ScMg2Zn3 intermetallic [P-3m1, no. 164] by DFT (r2SCAN) => orbital-resolved DOS at EF for Sc 3d (eV⁻¹ per Sc atom) 0.73, orbital-resolved DOS at EF for Zn 3d (eV⁻¹ per Zn atom) 0.006
Ni3CuZn4 intermetallic [I4/mmm, no. 139] by DFT (r2SCAN) => orbital-resolved DOS at EF for Ni 3d (eV⁻¹ per Ni atom) 0.34, orbital-resolved DOS at EF for Cu 3d (eV⁻¹ per Cu atom) 0.082, orbital-resolved DOS at EF for Zn 3d (eV⁻¹ per Zn atom) 0.009
YPt2Zn5 intermetallic [Immm, no. 71] by DFT (r2SCAN) => orbital-resolved DOS at EF for Y 4d (eV⁻¹ per Y atom) 0.63, orbital-resolved DOS at EF for Pt 5d (eV⁻¹ per Pt atom) 0.18, orbital-resolved DOS at EF for Zn 3d (eV⁻¹ per Zn atom) 0.007
ordered VW0.5Mo2.5 [I4/mmm, no. 139] by DFT (r2SCAN) => orbital-resolved DOS at EF for V 3d (eV⁻¹ per V atom) 0.43, orbital-resolved DOS at EF for W 5d (eV⁻¹ per W atom) 0.24, orbital-resolved DOS at EF for Mo 4d (eV⁻¹ per Mo atom) 0.34
Sr2Al7Ge [P4mm] by DFT (r2SCAN) => orbital-resolved DOS at EF for Sr 4d (eV⁻¹ per Sr atom) 0.32, orbital-resolved DOS at EF for Al 3p (eV⁻¹ per Al atom) 0.21, orbital-resolved DOS at EF for Ge 4s (eV⁻¹ per Ge atom) 0.14, orbital-resolved DOS at EF for Ge 4p (eV⁻¹ per Ge atom) 0.14
ScHfPd3 intermetallic [C2/m, no. 12] by DFT (r2SCAN) => orbital-resolved DOS at EF for Sc 3d (eV⁻¹ per Sc atom) 0.43, orbital-resolved DOS at EF for Hf 5d (eV⁻¹ per Hf atom) 0.75, orbital-resolved DOS at EF for Pd 4d (eV⁻¹ per Pd atom) 0.13
Ag7Au2 intermetallic [P-62m, no. 189] by DFT (r2SCAN) => orbital-resolved DOS at EF for Ag 4d (eV⁻¹ per Ag atom) 0.036, orbital-resolved DOS at EF for Au 5d (eV⁻¹ per Au atom) 0.061
lanthanum magnesium antimonide (LaMg8Sb6) [R-3, no. 148] by r2SCAN+rVV10 => orbital-resolved DOS at EF for La 5d (eV⁻¹ per La atom) 0.90, orbital-resolved DOS at EF for La 4f (eV⁻¹ per La atom) 0.024, orbital-resolved DOS at EF for Sb 5s (eV⁻¹ per Sb atom) 0.008, orbital-resolved DOS at EF for Sb 5p (eV⁻¹ per Sb atom) 0.042